DFT results

interstitial oxygen in amorphous InGaZnO4 quenched at 270 K/ps, charge -2, as an oxide ion, with O bonded to Ga at 2.08 Å, Zn at 2.11 Å, In at 2.19 Å, In at 2.23 Å; r2SCAN (remark: a learned potential made the glass); highest harmonic wavenumber of the defect's atoms, with the host held: 474 cm-1; Bader charge of that O: -1.31 e